Task: estimate the DFT-r2SCAN result for AlCo3WZr2Ge2 (Pm, no. 6) (remark: doubtful).
Answer: formation enthalpy -0.3 eV/atom

Q: What does DFT-r2SCAN give for Zn4Cd3SSe6 (Cm, no. 8) (+1.5% uniaxial strain along [010], other dimensions held)?
A: The average electron effective mass is 0.12 m_e.

Task: estimate the DFT-r2SCAN result for Ni3Pt2B2 (C2/m, no. 12) (at 3 GPa).
Answer: cell parameter a 7.993 Å, b-axis length 3.016 Å, c 6.513 Å, ρ 13.46 g/cm³, nearest-neighbor distance averaged over all atoms 2.091 Å and minimum first-shell coordination distance d_min of Pt 2.216 Å

Task: estimate the MACE-MPA-0+D3(BJ) (machine-learned potential) result for AlGa2As3 (Cmc2_1, no. 36) (-1% uniaxial strain along [100]).
Answer: mean atomic volume 23 Å³/atom

Q: What does DFT (LDA) give for NiIr2W3 (P4/mmm, no. 123)?
A: The D(E) averaged from about 0.2 eV below to about 0.2 eV above EF is 0.638 states/eV per atom.

Task: estimate the rev-vdW-DF2 result for Al2CuInO5 (P3m1) (on the lattice of Sc2CuInO5).
Answer: net spin moment 0.0 μB/atom

Task: estimate the SevenNet-l3i5 (machine-learned potential) result for EuCuSH (P4/nmm).
Answer: modulus of rigidity (Hill average) 34.01 GPa, aggregate Young's modulus Y (VRH) 88.02 GPa, C11 121.8 GPa, C12 34.82 GPa, C13 54.25 GPa and C33 111.1 GPa

Q: What does DFT-r2SCAN give for CaBaSeTe (P2/m, no. 10) (Pm order with 67% unlike pairs)?
A: The ΔE relative to the R3m configuration is 24.68 meV/atom.

Task: estimate the vdW-DF2 result for CdBr3 (C2, no. 5) (remark: doubtful: it relaxed to a cell whose proportions differ from the given one's by over 8%).
Answer: average electron effective mass 1.06 m_e

Q: What does optPBE-vdW give for Ca3YNP2 (Immm)?
A: The mean atomic volume is 22 Å³/atom.

Task: estimate the DFT-PBEsol result for NdRu2AsP (I4mm) (on the lattice of LaRu2AsP).
Answer: net spin moment 0.7 μB/atom

Task: estimate the SevenNet-0 (machine-learned potential) result for Zn2Cd5Se2Te5 (R3m, no. 160) (+2.4% uniaxial strain along [0001], other dimensions held).
Answer: energy difference ΔE with respect to the unstrained lattice 3.539 meV/atom and tension-positive uniaxial stress 1.436 GPa